- 4H-SiC (space group P6₃mc), pair made of a C-on-Si antisite and Cl on the C site (CSi–ClC), 4H polytype, charge +2, spin 1/2, on the hexagonal site of Si and the quasi-cubic site of C, about Cs symmetry, nucleus: C with 1 C at 1.57 Å and 3 Si at 1.91 to 1.95 Å, 1.57 Å from the atom with the most spin, mean of 2 alike: r2SCAN on HSE06 geometries net unpaired spin inside the atomic Voronoi polyhedron 0.010 electrons
- hafnon (HfSiO₄), pair made of B on the Si site and P on the Si site (BSi–PSi), charge +1, spin 1/2, about Cs symmetry, nucleus: Hf with 8 O at 2.09 to 2.36 Å, 2.36 Å from the atom with the most spin: PBEsol on HSE06 geometries net unpaired spin inside the atomic Voronoi polyhedron -0.009 electrons
- ordered Hf₀.₅Zr₀.₅O₂ (space group Pc), pair made of Mg on the Hf site and W on the Hf site (MgHf–WHf), polar orthorhombic phase, Hf and Zr in alternate (001) planes, charge -1, spin 1/2, about C1 symmetry, nucleus: Mg with 6 O at 2.07 to 2.26 Å, part of the defect, 3.64 Å from the atom with the most spin: PBEsol on HSE06 geometries net unpaired spin inside the atomic Voronoi polyhedron 0.000 electrons
- hexagonal La₂O₃, vanadium on the La site, charge +1, spin 1/2, about Cs symmetry, nucleus: La with 7 O at 2.36 to 2.64 Å, 4.0 Å from the atom with the most spin, mean of 2 alike: DD-PBE0 on HSE06 geometries net unpaired spin inside the atomic Voronoi polyhedron 0.000 electrons
- diamond cubic Si (space group Fd3̄m), pair made of Ga on a lattice site and Co at an interstitial site (Ga_Si–Coᵢ), charge 0, spin 1, about C3v symmetry, nucleus: Si with 4 Si at 2.34 to 2.39 Å and 1 Co at 2.45 Å, 2.45 Å from the atom with the most spin, mean of 3 alike: hybrid DFT (HSE06) net unpaired spin inside the atomic Voronoi polyhedron 0.021 electrons, PAW-sphere s spin population of the atom 0.002 electrons, PAW-sphere p spin population of the atom 0.015 electrons, d-projected spin magnetization within the atom's PAW sphere -0.003 electrons
- baddeleyite-type HfO₂, pair made of F on the O site and Zr on the Hf site (FO–ZrHf), charge 0, spin 1/2, on the O site with 3 Hf at a mean 2.08 Å, about C1 symmetry, nucleus: Hf with 7 O at 2.04 to 2.25 Å, 5.79 Å from the atom with the most spin: PBEsol on HSE06 geometries net unpaired spin inside the atomic Voronoi polyhedron 0.006 electrons
- diamond-cubic Ge (space group Fd-3m), vacancy of Ge next to interstitial H, at the measured lattice, charge 0, spin 1/2, about Cs symmetry, nucleus: Ge with 4 Ge at 2.45 Å, 4.14 Å from the atom with the most spin: DD-PBE0 on HSE06 geometries (remark: probably depends on the cell's size; sensitive to the k-mesh) net unpaired spin inside the atomic Voronoi polyhedron 0.030 electrons
- C (space group Fd3̄m), pair made of Be on a lattice site and Si on a lattice site (BeC–SiC), charge -1, spin 1/2, about C3v symmetry, nucleus: C with 3 C at 1.52 Å and 1 Si at 1.75 Å, 1.75 Å from the atom with the most spin, mean of 3 alike: r2SCAN on HSE06 geometries net unpaired spin inside the atomic Voronoi polyhedron 0.017 electrons
- rutile SnO₂, Sc on the Sn site (ScSn), charge +1, spin 1, about C2v symmetry, nucleus: Sc with 6 O at 2.01 to 2.27 Å, part of the defect, 2.27 Å from the atom with the most spin: PBEsol on HSE06 geometries (remark: not a gapped ground state in this method) net unpaired spin inside the atomic Voronoi polyhedron -0.017 electrons
- zinc-blende GaP (space group F4̄3m), Cr on the Ga site (CrGa), charge 0, spin 3/2, about C3v symmetry, nucleus: Cr with 4 P at 2.36 to 2.38 Å, part of the defect and with the most spin: hybrid DFT (HSE06) net unpaired spin inside the atomic Voronoi polyhedron 3.310 electrons, PAW-sphere s spin population of the atom 0.040 electrons, PAW-sphere p spin population of the atom 0.025 electrons, d-projected spin magnetization within the atom's PAW sphere 3.070 electrons
- monoclinic ZrO2 (space group P21/c), Se on O's site, charge -1, spin 1/2, on the O site with 3 Zr at a mean 2.09 Å, about C1 symmetry, nucleus: Zr with 7 O at 2.06 to 2.31 Å, 5.59 Å from the atom with the most spin: r2SCAN on HSE06 geometries net unpaired spin inside the atomic Voronoi polyhedron 0.006 electrons
- zinc-blende Si₀.₅Ge₀.₅, Mn at an interstitial site (Mnᵢ), an ordered alloy, charge +2, spin 5/2, about Td symmetry, nucleus: Mn with 4 Si at 2.51 to 2.52 Å and 6 Ge at 2.83 Å, part of the defect and with the most spin: hybrid DFT (HSE06) net unpaired spin inside the atomic Voronoi polyhedron 4.266 electrons, PAW-sphere s spin population of the atom 0.029 electrons, PAW-sphere p spin population of the atom 0.029 electrons, d-projected spin magnetization within the atom's PAW sphere 4.077 electrons